First-principles data

PBE0@PBE predicts that a sheet of boron nitride has a calculated bandgap energy of 6.32 eV.